First-principles data

RuRh3 (Pmmm, #47)
functional: PBEsol
remark: doubtful
mean carrier speed at the Fermi energy: 4.485 10⁵ m/s

InGaNBi (P3m1, #156)
functional: r2SCAN
remark: doubtful
mean carrier speed at the Fermi energy: 9.176 10⁵ m/s

CaZrPd2 (P4/mmm, #123)
functional: r2SCAN
remark: doubtful
mean carrier speed at the Fermi energy: 4.630 10⁵ m/s

L12 Ni3Ge (Pm-3m, #221), -1.5% biaxial strain in the (111) plane
functional: PBEsol
mean carrier speed at the Fermi energy: 1.476 10⁵ m/s
strain energy per atom: 6.875 meV atom⁻¹
mean in-plane stress σ∥ (positive = tensile): -6.860 GPa

PtB (P4/nmm)
functional: TM
remark: doubtful: the k-mesh, or the interpolation on it, may be too coarse
mean carrier speed at the Fermi energy: 4.200 10⁵ m/s

Sc2ZrZn (P4/mmm, #123)
functional: PBEsol
mean carrier speed at the Fermi energy: 2.376 10⁵ m/s
modulus of rigidity (Hill average): 41.52 GPa
isotropic Young's modulus in the Voigt–Reuss–Hill (VRH) scheme: 105.7 GPa
free-carrier plasma energy averaged over all directions: 3.394 eV
Drude ħω_p (ab-plane component): 3.585 eV
intraband plasma frequency ωp (E ∥ c): 2.975 eV

TiIrCoAl (F-43m, #216), at 16 GPa
functional: WC
mean carrier speed at the Fermi energy: 3.247 10⁵ m/s
maximum spin magnetic moment on a single atom: 0.850 Bohr magnetons

beta-ZrSi (Cmcm, #63)
functional: r2SCAN+SOC
remark: doubtful
mean carrier speed at the Fermi energy: 4.955 10⁵ m/s

MgHfZrZn (P4mm, #99)
functional: r2SCAN
remark: doubtful
mean carrier speed at the Fermi energy: 3.607 10⁵ m/s

Sc3Zr (Pm-3m, #221)
functional: r2SCAN
remark: doubtful
mean carrier speed at the Fermi energy: 1.860 10⁵ m/s

Ba2SrMg (P4/mmm, #123), on the lattice of Ba2SrZn
functional: rMS-RPBEl
remark: doubtful
mean carrier speed at the Fermi energy: 2.441 10⁵ m/s

PdNiAuIn (Pmmm, #47), -2% biaxial strain in the (001) plane
functional: PBEsol
remark: doubtful
mean carrier speed at the Fermi energy: 4.220 10⁵ m/s

TaMoW2 (Fm-3m, #225)
functional: r2SCAN
mean carrier speed at the Fermi energy: 8.085 10⁵ m/s
free-carrier plasma energy averaged over all directions: 7.180 eV
directionally averaged resistivity–mean free path product: 8.777 10⁻¹⁶ Ω m²

BiSbAs2 (R3m, #160)
functional: r2SCAN+D3(BJ)
remark: doubtful
mean carrier speed at the Fermi energy: 4.924 10⁵ m/s

AuAs (P-3m1, #164)
functional: r2SCAN
remark: doubtful
mean carrier speed at the Fermi energy: 8.080 10⁵ m/s

La2IrNi (R3m, #160)
functional: r2SCAN+D3(BJ)
remark: doubtful
mean carrier speed at the Fermi energy: 2.544 10⁵ m/s

LiRh (P-6m2, #187)
functional: r2SCAN
remark: doubtful
mean carrier speed at the Fermi energy: 3.649 10⁵ m/s
intraband plasma frequency ωp (E ∥ c): 0.632 eV
c-axis resistivity–mean free path product: 773.3 10⁻¹⁶ Ω m²

Ca2AuSn (P4/mmm, #123)
functional: OFR2
remark: doubtful
mean carrier speed at the Fermi energy: 7.104 10⁵ m/s

NbGa (Cmcm, #63), -1% biaxial strain in the (010) plane
functional: TM
mean carrier speed at the Fermi energy: 4.656 10⁵ m/s
strain energy per atom: 4.298 meV atom⁻¹
mean in-plane stress σ∥ (positive = tensile): -3.925 GPa

L12 VPt3, -1% uniaxial strain along [111]
functional: PBEsol
remark: doubtful
mean carrier speed at the Fermi energy: 2.511 10⁵ m/s

V2MoFe (Fm-3m, #225)
functional: PBEsol
remark: doubtful
mean carrier speed at the Fermi energy: 2.501 10⁵ m/s

ZrPd2Mg (Fm-3m, #225)
functional: HSE06
remark: doubtful
mean carrier speed at the Fermi energy: 6.700 10⁵ m/s

Al2RuPd (Fm-3m, #225)
functional: r2SCAN
remark: doubtful
mean carrier speed at the Fermi energy: 5.219 10⁵ m/s

omega-phase Ti, +2.4% uniaxial strain along [1-100]
functional: rSCAN
mean carrier speed at the Fermi energy: 2.079 10⁵ m/s

TaAu (P21/m), on the lattice of VAu
functional: BEEF-vdW
mean carrier speed at the Fermi energy: 5.301 10⁵ m/s

Nb2TiNi (P4mm, #99)
functional: WC
remark: doubtful
mean carrier speed at the Fermi energy: 1.918 10⁵ m/s

LaY2Cu (P4mm, #99)
functional: LDA
remark: doubtful
mean carrier speed at the Fermi energy: 2.669 10⁵ m/s

SrLaIr (P3m1, #156)
functional: LDA
remark: doubtful
mean carrier speed at the Fermi energy: 3.301 10⁵ m/s

NiPdAgIn (Pmmm, #47)
functional: PBEsol
remark: doubtful
mean carrier speed at the Fermi energy: 4.816 10⁵ m/s

MgCdZn2 (Cmmm, #65)
functional: r2SCAN+D4
remark: doubtful
mean carrier speed at the Fermi energy: 11.74 10⁵ m/s

RuAgZn2 (P4/mmm, #123), on the lattice of RuCuZn2
functional: vdW-DF3-opt1
remark: doubtful
mean carrier speed at the Fermi energy: 5.453 10⁵ m/s

MgCuInSn (P3m1)
functional: SOGGA
remark: doubtful
mean carrier speed at the Fermi energy: 9.424 10⁵ m/s